[optB88-vdW//rev-vdW-DF2] atomic O adsorbed on Ir(211) precovered with 1.6 acac per nm², 1.82 nm² cell, acac: acetylacetonate (remark: the same calculation in rev-vdW-DF2 missed its lab check on clean surfaces; the layer has a lower arrangement that the search missed; the search may have missed a lower arrangement of the layer): E_f (vs. H2O(g), H2(g)) = -0.20 eV
[DFT-r2SCAN] H diffusion along the Σ11 (113)[1-10] symmetric tilt grain boundary in bcc Mo (remark: this method missed its lab check): substitutional H energy relative to the most stable H site there = 1.20 eV, interstitial H energy relative to the most stable H site there = 0.00 eV
[DFT-r2SCAN] nickel monoaluminide (NiAl) [Pm-3m], Cu on one Ni site paired with O displaced from the center of a second, vacant Ni site, CsCl-type structure, 108-site supercell, pair separation 3.12 Å, lattice-site separation 2.86 Å, 2 shared host neighbors, O coordinated by 4 Al and 1 Ni: nearest O–Al separation = 1.97 Å, distance of the oxygen atom from its nominal lattice position = 1.16 Å
[DFT-r2SCAN] Cr at the [1-100](11-22) STGB in hcp Ru (tilt axis [1-100], boundary plane (11-22)), Ru-site substitution at the loosest site, GB area per solute 0.95 nm² (remark: this method missed its lab check): segregation energy relative to a substitutional site in bulk Ru (negative = favorable segregation) = -0.07 eV
[RPBE on r2SCAN geometries] OsAl [Pm-3m], Cu on Os's site, rich limits set by the pure elements or spontaneous vacancies, ignoring other compounds (remark: not checked against measurements): defect formation energy of dissolved Cu, Os-rich chemical potentials, bulk Cu reference = 0.08 eV, defect formation energy of dissolved Cu, Al-rich chemical potentials, bulk Cu reference = -0.65 eV
[rev-vdW-DF2] F* on Si-terminated NiSi2(111), F adlayer at 9.8 at./nm² (5 at./cell), energetically preferred site of the most weakly held atom, rest of the layer still on the surface (remark: metastable, as a structure with another adatom moved lies lower): largest F-induced displacement of a host atom (all F atoms in the cell combined) = 0.85 Å, substrate distortion energy E_dist per cell from all fluorine atoms combined = 1.14 eV
[r2SCAN ΔSCF on r2SCAN+rVV10 geometries] hydroxylated (-111) face of monoclinic-phase HfO2 bearing 2.3 terminal and 2.3 bridging OH groups per square nanometer, C atom (bonded to 3 H and C; 1.6 Å above the adsorbate-free surface's top heavy atom) of intact adsorbed Hf(NEt2)4, coverage = 0.57/nm2 (remark: not checked against measurements; at best metastable, as a reacted form is lower): core-level C 1s binding-energy shift (relative to C bonded to 3 H and C in gaseous Hf(NEt2)4) = -0.25 eV, initial-state part of the C 1s shift (relative to C bonded to 3 H and C in gaseous Hf(NEt2)4) = 0.86 eV, final-state (screening) part of the C 1s shift (relative to C bonded to 3 H and C in gaseous Hf(NEt2)4) = -1.11 eV
[rev-vdW-DF2] antiparallel bilayer CdI2-type ZnCl2, sliding AbC AcB → AbC BaC, stacking sequence read from the bottom up, capital letters denote anions (remark: not checked against measurements): shear domain wall energy (Frenkel-Kontorova model) = 0.366 eV/nm, EDW (tensile wall, FK model) = 0.658 eV/nm, tensile domain wall width (Frenkel-Kontorova model) = 5.70 nm
[DFT-r2SCAN] Cu substituting for Ni at the coincidence interface of Si-terminated NiSi2(111) with Ti-terminated TiN(111), one solute atom per 0.88 nm², with TiN strained -2.8% and -2.8% to fit a 7:12 surface-cell match at 10.9° rotation (remark: not checked against measurements; an idealized interface, with no sites tried inside the TiN; the conductor would break within itself first): free-surface segregation energy (substitutional, bulk NiSi2 reference, solute on the NiSi2 fracture face, negative = binding) = -0.45 eV
[rev-vdW-DF2] hydroxylated (101) face of α-cristobalite SiO2 with 4.9 OH nm⁻² present as single silanols, band of the C-H stretch of CH bonded to two C and Ru (5 modes per cell) at the reacting site before the step O-Ru(C5H5)* + H2O + H2O → O-Ru(OH)* + CpH + H2O (earlier: RuCp2 binds at O-H and loses Cp as CpH), simulation cell of 1.6 nm² (remark: such values missed their lab check in r2SCAN+rVV10): intensity-weighted band centre (harmonic) = 3124 cm^-1
[optB88-vdW//rev-vdW-DF2] Ru(tmm)(CO)3 adsorbed on Al/Ru-terminated RuAl(110), tmm: trimethylenemethane (remark: the same calculation in rev-vdW-DF2 missed its lab check on binding energies; a pose with a barely broken bond is lower; some starts fell apart, so it may be short-lived): adsorption free energy in the harmonic approximation at 200 °C and 10 Pa = -1.45 eV, adsorption free energy in the harmonic approximation at 300 °C and 10 Pa = -1.14 eV, adsorption free energy in the harmonic approximation at 400 °C and 10 Pa = -0.83 eV
[DFT-r2SCAN] TiSi2 [Cmcm], Ni migration by the vacancy mechanism, on Si's site, paired with a vacancy of Si, axes a < c < b: Bader charge on Ni at the saddle point = -0.29 e, transition-state nickel magnetic moment = 0 μB, saddle-point relaxation volume = -6.4 Å³, shortest Ni–Si separation in the transition-state geometry = 2.46 Å, shortest Ni–Ti separation in the transition-state geometry = 2.55 Å
[DFT-r2SCAN] amorphous InGaZnO_x (In/Ga/Zn molar ratio 1/3/6), Zn atom (bonded to 4 O; 2.62 Å from the defect) at an O vacancy holding one H (charge +1; as H on metal; the missing O was bonded to 1 Ga and 3 Zn; nearest metals Zn at 1.8 Å, Zn at 1.8 Å, Zn at 2.7 Å, Zn at 2.9 Å and Ga at 2.9 Å) (remark: not checked against measurements; a learned potential made the glass; includes a lasting rearrangement of the glass; without the cell's charged background, about 0.2 eV higher per unit of positive charge; with the core hole its sign may differ): initial-state contribution to the Zn 1s binding energy shift from the average over Zn atoms in the defect-free film = 0.62 eV, initial-state Zn 1s core-level binding energy shift relative to the same atom in the defect-free structure = 0.24 eV
[r2SCAN+rVV10] clean GaAs(001)-c(4×4)β, strained by −3.0% in its plane, neutral C atom on As's site, surface supercell of 1.20 nm²: mean C–host bond length with C in the top atomic layer = 1.95 Å, mean length of the C atom's bonds to the host (in the second atomic layer (a fourfold site next to two anions)) = 2.03 Å, mean length of the C atom's bonds to the host (in the second atomic layer (a threefold site next to one anion)) = 1.95 Å, mean C-host bond length, fourth atomic layer = 1.98 Å, mean C-host bond distance (C in the 6th atomic layer) = 2.01 Å, mean length of the C atom's bonds to the host (in the eighth atomic layer) = 2.01 Å
[DFT-HSE06] θ-Al2O3 [C2/m], C on O's site next to a vacancy of O, in the lowest form on its migration path (remark: depends on the cell's size; not checked against measurements): P_min (q = 0), lowest principal value of the elastic dipole tensor Pij (P > 0 for expansion) = -29.2 eV, P2 (q = 0), elastic dipole tensor eigenvalue with P1 ≤ P2 ≤ P3 (positive for expansion) = 8.6 eV, maximum eigenvalue of the elastic dipole tensor Pij for q = 0 (positive = expansive) = 20.4 eV
[DFT-HSE06] 4H-silicon carbide, v_C–Ga_Si pair, 4H polytype, charge 0, spin 1/2, on the hexagonal site of Si and the quasi-cubic site of C, about Cs symmetry, nucleus: Ga with 3 C at 1.98 to 2.00 Å, part of the defect, 3.11 Å from the atom with the most spin: nuclear quadrupole coupling constant (NQCC) of gallium-69 = 77.7 MHz, η = 0.02, N↑ − N↓ in the atom's Voronoi cell = 0.015 electrons, local s-channel spin population (PAW-sphere projection) = -0.003 electrons, l = 1 component of the spin population in the atom's PAW sphere = -0.008 electrons, d-orbital spin population in the atom's PAW sphere = 0.008 electrons